- tetragonal GaBeCdCuTe4 (I-4, No. 82), (110) facet: r²SCAN surface energy per unit area 0.34 J m-2
- monoclinic Al3Be2Zn2Li3S10 (P21, No. 4), (001) facet: r²SCAN surface energy per unit area 0.49 J m-2
- β-copper pyrovanadate (C2/c, No. 15), (11-1) facet: r2SCAN+U+rVV10 surface energy per unit area 0.73 J m-2
- triclinic Hf7AsO16 (P1, No. 1), (211) facet: r²SCAN surface energy per unit area 1.23 J m-2
- cubic Pd15Ir4Ti13N6 (Pm-3m, No. 221), (111) facet: GGA-PBEsol surface energy per unit area 2.25 J m-2
- rhombohedral V2B2C (R-3m, No. 166), (01-15) facet: r²SCAN surface energy per unit area 1.60 J m-2
- cubic Co3Si (Fm-3m, No. 225), (110) facet: r²SCAN surface energy per unit area 2.06 J m-2
- Ag3Ge5P6 (I-43m), (110) surface: r²SCAN (remark: may be polar) surface energy per unit area 0.96 J m-2
- AlTi6O3 (P63/mmc), (10-12) surface: GGA-PBEsol surface energy per unit area 2.09 J m-2
- monoclinic ZnCd6Sb2Te4 (C2, No. 5), (11-1) facet: r2SCAN+rVV10 (remark: may be polar) surface energy per unit area 0.46 J m-2
- triclinic Nb2GaLi7O10 (P-1, No. 2), (1-10) facet: r²SCAN surface energy per unit area 0.94 J m-2
- orthorhombic VTa3P4 (Pmm2, No. 25), (013) facet: r²SCAN surface energy per unit area 2.40 J m-2
- Sr4Be2Sb2S3 (P-3m1), (01-13) surface: r2SCAN+rVV10 surface energy per unit area 0.51 J m-2
- rhombohedral Ti15O14N7 (R3, No. 146), (0001) facet: r²SCAN surface energy per unit area 0.42 J m-2
- tetragonal Ti16N15 (P4/mmm, No. 123), (110) facet: r²SCAN surface energy per unit area 1.52 J m-2
- orthorhombic thallium tungstate (Tl2WO4) (P212121, No. 19), (011) facet: r2SCAN+rVV10 surface energy per unit area 0.31 J m-2